DFT results

| Formula | System | Theory | Remark | Result |
|---|---|---|---|---|
| Ru interstitial in a-Ta₃N₅ | +4 charge state, Fermi level at the middle of the gap, averaged over supercells using the most stable site in each | DFT (r2SCAN) | not checked against measurements; a learned potential made the glass; the glass settled further in some cells | insertion energy relative to bulk Ru 0.22 eV; solution energy relative to an isolated Ru atom -6.05 eV |
| the gas-phase reaction SiH3(SH) → SiH3 + SH | - | a collision-limit estimate on CCSD(T)//PBE0-D3(BJ) | not checked against measurements | log10(k∞,max/s⁻¹) at 200 °C -22.6; log10(k∞,max/s⁻¹) at 300 °C -15.7; log10(k∞,max/s⁻¹) at 400 °C -10.8 |
| Ge(OMe)4 adsorbed on hydroxylated α-Al2O3(0001), with 15.3 bridging OH per nm² | undissociated, 0.73 molecules/nm² | r2SCAN+rVV10 | - | distortion energy of the surface on adsorption 0.09 eV; ΔE_def of the adsorbate 0.13 eV; adsorbate-surface interaction energy relative to the deformed fragments -1.23 eV; nonlocal correlation contribution to the adsorption energy (dispersion) -0.50 eV |
| substitutional defect (N₂)_Te in an unsupported 2H-MoTe₂ monolayer | - | hybrid DFT (HSE06) | the spin is unsure; such sites, shapes and spins missed their lab check | net magnetic moment from spin at q = 0 2 μ_B |